Tricarbonyl(2,3-dimethylbutadiene)ruthenium adsorbed on a full inhibitor layer of (dimethylamino)trimethylsilane (bound by SiMe3(NMe2) + H* → SiC3H9* + C2H7N; 2.8 per nm²), less one molecule per cell, on amorphous SiO2 with 4.1 OH per nm² (1.45 nm² cell, gas at 10 Pa) was studied in transition-state theory on rev-vdW-DF2//r2SCAN+rVV10 (remark: not checked against measurements; one patch of a glass that a learned potential made; the slab has a lower form; with estimated vibrations), where its log10 of the equilibrium fractional coverage by the intact molecule, ignoring reactions (250 °C) equals -9.9.